Calculated properties

When a single Ti atom adsorbed on monolayer MoTe₂ (unreacted with the surface) is calculated with HSE06+D3(BJ)//r2SCAN+rVV10 (remark: the same calculation in r2SCAN+rVV10 missed its lab check), the binding energy against the free atom (positive if bound) is 1.98 eV.
We ran PBEsol on the N adatom on the (111) surface of Al [Fm3̄m] (N adsorbed at the close-packed B step (triangular microfacet), coordinated to 2 Al at its upper edge and 1 at its base, one adsorbate every 8.5 Å along the step, unreconstructed stepped (332) with 13.1 Å wide terraces) and found that its height above the unrelaxed step edge is -0.11 Å, its offset from the unrelaxed step edge towards the lower terrace is 0.73 Å and its shortest N-Al distance is 1.83 Å.
We ran r2SCAN+rVV10 on the reaction H2O(g) → OH* + H* (dissociative adsorption; OH goes to the Ge adatom and H to the Ge rest atom) at an adatom and the nearest rest atom (bare Ge and bare Ge) on 2×2 adatom structure of clean Ge(111) (surface supercell of 1.66 nm²) and found that its O-Ge distance at the transition state (a bond that the reaction forms) is 1.97 Å, its H-Ge distance at the transition state (a bond that the reaction forms) is 1.75 Å, its O-H distance at the transition state (a bond that the reaction breaks) is 1.34 Å and its lower bound on the transition state's imaginary frequency is 1040 cm-1.
We ran r2SCAN+rVV10 on a surface O atom (bonded to 2 Al, and to Al of the adsorbate; level with the adsorbate-free surface's top heavy atom; one of 2 alike) beside the adsorbed product of the step (O)2AlMe* + H2O → (O)2Al(OH)* + CH4 (earlier: AlMe3 monomer binds at O-H and loses Me as CH4, then the grafted group loses Me as CH4 to another O-H) on (0001)-oriented α-Al₂O₃ with its surface hydroxylated to 15.3 bridging OH per nm² (adsorbed at an areal density of 0.73/nm²) (remark: the product may have lower forms) and found that its shortest bond length O-Al is 1.79 Å, its longest bond length O-Al is 1.89 Å and its bond length O-Al (to the adsorbate) is 1.72 Å.